{"compound": "InGa3Al3As7", "space_group": "Cm", "system": "Al_Ga^0 (site 3 of 3), cell size N_atoms = 42", "method": "r2SCAN meta-GGA", "mean outward shift of the defect site's first shell of neighbours [Å]": -0.002, "largest shift of a host atom [Å]": 0.005}
{"compound": "LiBaSb", "space_group": "P63/mmc", "system": "Va_Ba^0, cell size N_atoms = 24", "method": "DFT (PBEsol)", "mean outward shift of the defect site's first shell of neighbours [Å]": -0.318, "largest shift of a host atom [Å]": 2.363}